- ordered PbSi0.5Ge1.5 [P3m1]: r²SCAN calculated VBM–CBM gap 0.00 eV
- ordered MgSn0.5Ge0.5O3 [R3], +1% (11-20) biaxial strain: PBE calculated VBM–CBM gap 2.20 eV
- GaB2N3 [Imm2], -1.6% (001) biaxial strain: HSE06@PBE calculated VBM–CBM gap 3.99 eV
- Sr2HfSnO6 [Fm-3m]: GW (G0W0 from PBEsol) calculated VBM–CBM gap 5.74 eV
- Ru2RhNi [P2/m], constrained to the Ru2CoNi lattice: LAK calculated VBM–CBM gap 0.00 eV
- ordered Hf0.25Zr0.75O2 [P-4m2], -1.5% (001) biaxial strain: HSE06@PBE calculated VBM–CBM gap 6.26 eV
- double perovskite Sr2FeCoO6 [Fm-3m]: LDA calculated VBM–CBM gap 0.00 eV
- WTe3O12 [Pmm2]: rVV10 calculated VBM–CBM gap 0.00 eV
- In3GaSe4 [P3m1], -1% biaxial strain in the (0001) plane: PBE+D3(BJ) calculated VBM–CBM gap 0.50 eV
- rocksalt titanium mononitride, -0.5% axial strain in the [110] direction: PBE calculated VBM–CBM gap 0.00 eV [measured: unstrained TiN (rock-salt (B1), Fm-3m): band gap 0 eV (a metal, no gap)]
- D022 VPd3 [I4/mmm], -2.4% biaxial strain in the (001) plane: PBE calculated VBM–CBM gap 0.00 eV
- ScLuAl2O6 [P-3m1]: WC calculated VBM–CBM gap 3.68 eV
- SrVS3 [P63/mmc], constrained to the BaVS3 lattice: PBE calculated VBM–CBM gap 0.00 eV
- ordered Sn0.5Ge0.5O [Cm]: GW (G0W0 from PBE) calculated VBM–CBM gap 2.04 eV
- 2H-Si0.5Ge0.5: PBEsol calculated VBM–CBM gap 0.35 eV [measured: Si0.5Ge0.5 (alloy, amorphous): optical gap 1.43 eV (film, hydrogenated a-Si,Ge:H, about 50 at.% Ge, magnetron sputtered, Tauc plot)]
- O (oxygen) [P3221]: HSE06 calculated VBM–CBM gap 5.98 eV
- ordered Hf0.5Zr0.5O2 [Pmmn], -1.6% (001) biaxial strain: PBE calculated VBM–CBM gap 4.32 eV
- ordered WS1.25Se0.75 [Cm], ordered Cm structure with 45% unlike-atom pairs: LDA calculated VBM–CBM gap 0.79 eV
- CsBiF6 [R-3], +1.8% shear strain between [1-100] and [0001]: HSE06@PBE calculated VBM–CBM gap 5.07 eV
- Ca2BiTaO6 [I4/m], at 4 GPa: LDA calculated VBM–CBM gap 2.27 eV
- Co2NiSi6 [Immm], +1.5% axial strain in the [001] direction: PBEsol calculated VBM–CBM gap 0.00 eV
- BiSbSeTe2, two-dimensional structure: LDA calculated VBM–CBM gap 0.75 eV
- Ge2SnSe2Te [Imm2], +4.5% shear strain between [001] and [100]: HSE03 (remark: doubtful: the step to a band edge, which was taken from another method's bands, may not hold here) calculated VBM–CBM gap 0.29 eV
- HfO2 [P42/nmc]: PBE calculated VBM–CBM gap 4.68 eV [measured: HfO2 (phase not stated): band gap 5.6 eV (approximate, gate dielectric)]